First-principles data

crystal & symmetry & method & remark & highest-frequency Γ mode without LO–TO splitting [1/cm] \\
\hline
CaF$_{6}$VZn & P312, trigonal & hybrid DFT (HSE06) & without LO-TO splitting & 443 \\